Crystal, Symmetry, Method, Result
MgPd₉Zn₂ intermetallic, "P4/mmm, #123", r2SCAN, unscreened plasma energy of free electrons 5.30 eV; least unscreened plasma energy over polarisations 5.20 eV; plasmonic quality −ε1/ε2 at 633 nm 0.42; sunlight absorbed by an opaque piece 31 %; daylight through a 10 nm film 24 %; width of hyperbolic range 0.00 eV
RbGaPo₂, "I4/mcm, #140", r²SCAN+rVV10, electron density of states mass 0.26 m_e; effective density of conduction states at 300 K 3.3e+18 per cm³; distance to the next conduction band 1.83 eV; hole mass 0.65 m_e; hole density of states mass 2.2 m_e; effective density of valence states at 300 K 8e+19 per cm³
InCrBr3, P21/c, r²SCAN+U+rVV10, bulk over shear modulus 1.90; longitudinal sound speed 2.63 km/s; transverse sound speed 1.46 km/s; mean sound speed 1.63 km/s; Debye temperature 159 K; minimum lattice thermal conductivity 0.33 W/(m K)
Mg7Cu2Ga2, C2/m, r2SCAN, density 3.54 g/cm³
Ga₄Al₃ intermetallic, "P6₃/m, #176", r2SCAN, mean Bader basin volume (Ga) 21.1 Å³; mean Bader basin volume (Al) 15.4 Å³
Rb₂U₂VSe₆ (rubidium uranium vanadium selenide), "C2/m, #12", r²SCAN+rVV10, quadrupole coupling size (V) 2.62 MHz; highest NQR line (V) 0.558 MHz
ScNbGa intermetallic, "P4/nmm, #129", r2SCAN, plasma frequency 3.87 eV; rms Fermi velocity 5.73 ×10⁵ m/s; resistivity times mean free path 20.0 ×10⁻¹⁶ Ω m²; lowest plasma frequency 1.22 eV; highest plasma frequency 4.67 eV; resistivity times mean free path along best axis 14.0 ×10⁻¹⁶ Ω m²
Ca₂Au₃Sn intermetallic, "Fmmm, #69", r2SCAN, wavelength (dip in reflectance) 520 nm; reflectance (dip in reflectance) 45 %
Pb₂Al₂Si₂O₉, "Pbcn, #60", r2SCAN, elastic constant (C11) 177 GPa; elastic constant (C12) 44.1 GPa; elastic constant (C13) 58.0 GPa; elastic constant (C22) 199 GPa; elastic constant (C23) 71.9 GPa; elastic constant (C33) 226 GPa
CsRuH2F8, C2/m, r²SCAN shifted to the HSE06 gap, refractive index at long wavelengths 1.52; electronic permittivity 2.30; refractive index at 589 nm 1.54; birefringence at long wavelengths 0.056; birefringence at 589 nm 0.060; Abbe number 31
Ba2PtAu3Sn4, P-4m2, r2SCAN, mean Bader basin volume (Ba) 26.7 Å³; mean Bader basin volume (Pt) 26.9 Å³; mean Bader basin volume (Au) 27.9 Å³; mean Bader basin volume (Sn) 23.6 Å³
Ba₃IrN₃ (barium iridium nitride), "P6₃/m, #176", r2SCAN, nearest neighbours (Ir–N) 1.87 Å; nearest neighbours (Ba–N) 2.83 Å
TiIrIn intermetallic, "C2/m, #12", r2SCAN, interband ε2 (0.5 eV) 62; interband ε2 (0.75 eV) 38; interband ε2 (1 eV) 25; interband ε2 (1.25 eV) 23; interband ε2 (1.5 eV) 20; interband ε2 (2 eV) 19
quadruple perovskite CeCu3Fe4O12, Im-3, r²SCAN+U, density 6.12 g/cm³
Cs3O(NO2), I4cm, r2SCAN, nearest neighbours (N–O) 1.26 Å; nearest neighbours (Cs–O) 2.74 Å
BaSe₂ (barium selenide), "Cm, #8", r²SCAN+rVV10, formation energy -1.50 eV/atom
La₆Ge₃TeS₂, "C2/m, #12", r²SCAN+rVV10, states at the Fermi level per eV per atom of its element (S 3p) 0.037
Ti₂Pt₉Au intermetallic, "P4/mmm, #123", r2SCAN, plasma frequency 4.22 eV; rms Fermi velocity 3.84 ×10⁵ m/s; resistivity times mean free path 12.1 ×10⁻¹⁶ Ω m²; lowest plasma frequency 2.95 eV; highest plasma frequency 4.73 eV; resistivity times mean free path along best axis 10.1 ×10⁻¹⁶ Ω m²
Ca₃La₂PuN₆ (calcium lanthanum plutonium nitride), "C2/m, #12", r2SCAN, field gradient Vzz (La) 13.1 ×10²¹ V/m²; field gradient's asymmetry (La) 0.39; quadrupole coupling size (La) 65.2 MHz; highest NQR line (La) 13.8 MHz
Sc₂MgHf₂ intermetallic, "P3̄m1, #164", r2SCAN, mean Bader charge (Sc) 0.86 e; mean Bader charge (Mg) -0.55 e; mean Bader charge (Hf) -0.53 e
Co₃Pt₄Cu intermetallic, "P4/mmm, #123", r2SCAN, nearest neighbours (Co–Pt) 2.62 Å; nearest neighbours (Pt–Cu) 2.66 Å
TaMo5, P4/mmm, r2SCAN, plasma frequency 7.15 eV; rms Fermi velocity 8.05 ×10⁵ m/s; resistivity times mean free path 8.17 ×10⁻¹⁶ Ω m²; lowest plasma frequency 6.92 eV; highest plasma frequency 7.26 eV; resistivity times mean free path along best axis 8.16 ×10⁻¹⁶ Ω m²
C₂H₄BrN₃, "P2₁/c, #14", r²SCAN+rVV10, hole mass (at 23° from [101]) 11 m_e; hole mass (along b) 15 m_e
TiIrPtAl intermetallic, "I4̄m2, #119", r2SCAN, interband ε2 (3 eV) 26; interband ε2 (5 eV) 9.5
CoNi₃Si₂ (cobalt nickel silicide), "Ibam, #72", r2SCAN, absorption of a small sphere in water (400 to 700 nm) 16 μm²/μm³; absorption of a small sphere in water (700 to 1350 nm) 4.0 μm²/μm³
MnAu₆Al intermetallic, "I4/mmm, #139", r2SCAN, site moments (Mn) 4.11 μB
CaRh₄As₃ (calcium rhodium arsenide), "P4/mmm, #123", r2SCAN, permittivity at 633 nm (ε1) 1.7; permittivity at 633 nm (ε2) 24
Ag₂AuZn₆ intermetallic, "C2/c, #15", r2SCAN, plasma frequency 7.29 eV; rms Fermi velocity 11.0 ×10⁵ m/s; resistivity times mean free path 11.0 ×10⁻¹⁶ Ω m²; lowest plasma frequency 6.64 eV; highest plasma frequency 7.91 eV; resistivity times mean free path along best axis 10.0 ×10⁻¹⁶ Ω m²
C₁₂H₁₄CoLiN₁₀O₂, "C2/c, #15", r²SCAN+rVV10, "electrons per atom (filled shells, N 2p) 3.6; band centre from the valence band top (filled shells, N 2p) -3.38 eV; electrons per atom (filled shells, H 1s) 0.5; band centre from the valence band top (filled shells, H 1s) -6.72 eV"
Rb₃Bi₅Cu₂S₁₀ (rubidium bismuth copper sulfide), "Pnnm, #58", r²SCAN+rVV10, mean Bader charge (Rb) 0.82 e; mean Bader charge (Bi) 1.36 e; mean Bader charge (Cu) 0.46 e; mean Bader charge (S) -1.02 e
KTlF₄ (potassium thallium fluoride), "P3₁, #144", r2SCAN, gap slope with pressure 55.5 meV/GPa; calculated gap slope with log volume -3.07 eV; calculated least direct gap slope with log volume -3.28 eV; hydrostatic bulk modulus 55.2 GPa
Be₂SnSiAs₄, "I4̄, #82", r2SCAN, hole mass (in the ab plane) 0.28 m_e; hole mass (along c) 0.36 m_e